First-principles data

When aqueous-phase rupture of the Si–O linkage in Si(OH)2F-OSi(OH)3, a cluster mimicking SiO2, by a pair of HF molecules (3 further explicit waters, etchant at 1 mol/L, its parts already together, associative path) is calculated with ωB97M-V/C-PCM//B3LYP-D4 (remark: this method missed its lab check; in ωB97M-V/SMD it lies below a neighboring minimum, so is no barrier from that side), the free energy of the third transition state (Si-O bond breaking) with respect to the isolated reactants at 25 °C is 43.0 kJ mol⁻¹. When substitutional C on the P site in zinc-blende boron phosphide (charge -1) is calculated with r2SCAN meta-GGA, the C–B distance to the 4 nearest B neighbors is 1.72 Å and the harmonic carbon–boron stretch constant for the 4 closest boron atoms is 5.8 eV/Å². We ran r2SCAN+rVV10 on an isolated slab with 8 metal-atom layers built from bulk ferroelectric Pca21 HfO2 in the (110) orientation (polar axis c, with 3 × (O replaced by 2 F) on each face per 36 Å² cell) (remark: not checked against measurements; it may have no barrier to the lower form; only metastable) and found that its (d_1,2 − d_bulk)/d_bulk for cation planes numbered from the surface (mean over both sides of the slab) is 6.2 %, its (d_2,3 − d_bulk)/d_bulk for cation planes numbered from the surface (mean over both sides of the slab) is 2.8 %, its (d_3,4 − d_bulk)/d_bulk for cation planes numbered from the surface (mean over both sides of the slab) is -0.2 % and its (d_4,5 − d_bulk)/d_bulk for cation planes numbered from the surface (mean over both sides of the slab) is -0.2 %. When the gas-phase ligand-exchange reaction IrF6 + BCl3 → IrClF5 + BCl2F is calculated with PW6B95-D3(BJ)//ωB97X-D3(BJ) (remark: not checked against measurements; strong spin-orbit coupling is left out), the transition-state enthalpy at 298 K (relative to the separated reactants, quartet path, step 2 of 2) is 55.7 kJ/mol. We ran ωB97M-V//r2SCAN+rVV10 on the reaction F* + Hf(NMe2)4 → NMe2* + HfF(NMe2)3 (Hf(NMe2)4 = tetrakis(dimethylamido)hafnium) on a-Si3N4 with 4.3 F/nm² and 4.3 NH/nm² (1.16 nm² cell) (remark: r2SCAN+rVV10 missed its lab check on barriers; its edge-sharing tetrahedra may be unusually reactive; one patch of a glass that a learned potential made; the slab has a lower form) and found that its activation barrier from the adsorbed state is 0.92 eV and its ΔE‡ relative to the separated reactants is -0.62 eV. When the removal of one surface atom as CuCl(g) on Cu(100) + 7.9 Cl/nm² (adsorbed on the bare surface) (1.01 nm² cell) is calculated with r2SCAN+rVV10 (remark: not checked against measurements; an upper bound), the ΔE_removal at the most favorable site found, with any ligands drawn from the surface is 4.17 eV. When substitutional Cu on the Ru site at the [001](110) unstable stacking fault in RuAl (ruthenium aluminide) (space group Pm-3m) is calculated with r2SCAN meta-GGA (remark: this method probably overstates the magnetism), the QTAIM charge of Cu in the site adjacent to the fault plane is -0.68 e, the nearest-neighbour distance of Cu at the site closest to the fault plane is 2.494 Å, the QTAIM charge of Cu at a site remote from the fault is -0.71 e and the distance between Cu and its closest neighboring atom, far from the fault is 2.631 Å. We ran harmonic transition-state theory on optB88-vdW//rev-vdW-DF2 on side-chain bond scission in cyclo[C(C(CH3)2)CH(O)CHC(CH2)CHCH]* to form cyclo[C(C(CH2)(CH3))CH(O)CHC(CH2)CHCH]* and H* on Ru(0001) (remark: the same calculation in rev-vdW-DF2 missed its lab check on barriers) and found that its base-10 logarithm of the forward reaction rate constant in s⁻¹ at 200 °C is 13.0, its base-10 logarithm of the forward reaction rate constant in s⁻¹ at 300 °C is 13.0, its base-10 logarithm of the forward reaction rate constant in s⁻¹ at 400 °C is 12.9 and its log10 kb (s⁻¹ per site, unit coverages) at 300 °C is 6.6. When a Zn atom (bonded to 4 O; 3.97 Å from the defect) at an O vacancy holding one H (charge +1; as H on metal; the missing O was bonded to 1 In, 1 Ga and 2 Zn; nearest metals Ga at 2.0 Å, Zn at 2.2 Å, Zn at 2.4 Å, In at 3.0 Å and Ga at 3.1 Å) in am-InGaZnO4 is calculated with HSE06 on r2SCAN geometries (remark: such values missed their lab check; a learned potential made the glass; the sign means little, as η is near 1), the C_Q (e²qQ/h) of ⁶⁷Zn is 18.5 MHz. We ran CCSD(T)//ωB97X-D3(BJ) on electron-impact ion-pair formation from gas-phase SnH2(PH3) producing SnH2⁻ and PH3⁺ (remark: not checked against measurements) and found that its minimum energy thermochemically required for the reaction at 0 K is 9.22 eV. When rock salt GaN with Lu on 33.3% of the cation sites (stress-free, one quasi-random Ga32Lu16N48 cell) is calculated with DFT (PBEsol) (remark: not checked against measurements), the a-axis lattice parameter is 4.459 Å. When gaseous GeH2Cl2 (name: dichlorogermane) is calculated with ωB97M-V//ωB97X-D3(BJ), the Cl 3p weight in the hole orbital created by vertical ionization is 70 %, the H 1s weight in the hole orbital created by vertical ionization is 25 % and the rms radius of the hole orbital for vertical ionization is 2.1 Å.